DFT results

crystal, space group, case, theory, remark, result
free pair of neutral rhodium and thallium atoms, -, "lowest electronic state found, unrestricted calculation", scalar-relativistic PBE0, unlike r2SCAN's, net number of unpaired spins at a separation of 1 Å 0.00
V_O defect in the interface region of a-HfO2 on a-In2O3, -, "1.6 Å into the amorphous In2O3 from interface 2, total charge 0, reaction: the O vacancy + H2 → 2 H on its cations", r²SCAN + transition-state theory with a kT/h prefactor, one path at one site in one model; may include a change elsewhere in the stack; not checked against measurements, "log10 of the backward rate constant in s⁻¹, including ZPE correction, at 125 °C 4.0; log10 of the backward rate constant in s⁻¹, including ZPE correction, at 400 °C 7.9"
substitutional I at the Rh site 0.2 Å below the Al/Rh-terminated RhAl(110) surface, -, structural relaxation displaces iodine from the site, rev-vdW-DF2, this method missed its lab check on pure metals, "substitution energy of I for Rh (I referenced to gas-phase HI minus ½ H2, Rh to solid Rh) -0.34 eV; E_seg (vs. equivalent site 4.3 Å deep, negative when this site is preferred) -7.11 eV"
4H-SiC, P63mc, "vacancy of C next to a vacancy of C, 4H polytype, charge +2, on the C site with 4 Si at 1.89 Å and the C site with 4 Si at 1.88 to 1.90 Å, atom: C with 4 Si at 1.84 to 1.91 Å, 3.1 Å from the defect", HSE06 ΔSCF on r²SCAN geometries, such values missed their lab check, C 1s core-level shift relative to the same site in the perfect crystal 1.03 eV; C 1s BE shift referenced to the mean over C sites in the pristine host 1.00 eV
a-In–Ga–Zn–O with cation ratio In:Ga:Zn = 1:1:4, -, "In atom (with a share of the trapped electrons; neighbours O at 2.17, 2.17 and 2.43 Å; nearest metal Zn at 2.70 Å; 1.08 Å from the defect) at an O vacancy (charge 0; the missing O was bonded to 1 In, 1 Ga and 1 Zn; nearest metals In at 1.1 Å, Zn at 1.8 Å, Ga at 2.9 Å, Zn at 3.1 Å and Zn at 3.3 Å)", LAK on r²SCAN geometries, "such values missed their lab check, which had only other elements; a learned potential made the glass", C_Q (e²qQ/h) of ¹¹⁵In -378 MHz; electric-field-gradient (EFG) asymmetry η 0.85
a-In–Ga–Zn–O with cation ratio In:Ga:Zn = 4:2:3, -, "O atom (bonded to 1 In, 2 Ga and 1 Zn; 3.03 Å from the defect) at interstitial H (charge +1; as a hydroxyl; nearest metals Zn at 2.5 Å, Zn at 2.5 Å, In at 2.5 Å, Ga at 2.8 Å and Ga at 2.8 Å)", HSE06 on r²SCAN geometries, such values missed their lab check; a learned potential made the glass, C_Q (e²qQ/h) of ¹⁷O 2.87 MHz
electron-impact dissociative attachment of MoO(NH2)2 gas forming Mo(NH2)2 and O⁻, -, -, B2GP-PLYP-D3(BJ)//ωB97X-D3(BJ), not checked against measurements; a ground state's spin is unsure, thermochemical threshold at 0 K 5.44 eV
reactant complex for Al(CH3)3 + Si(OH)2(OSiH3)2 → Al(OSi(OH)(OSiH3)2)(CH3)2 + CH4 in the gas phase, -, singlet; second reactant: a molecular model of a geminal silanol; surface modeled: silica, ωB97M-V//ωB97X-D3(BJ), not checked against measurements, ΔH(298 K) relative to separated reactants -79.2 kJ mol⁻¹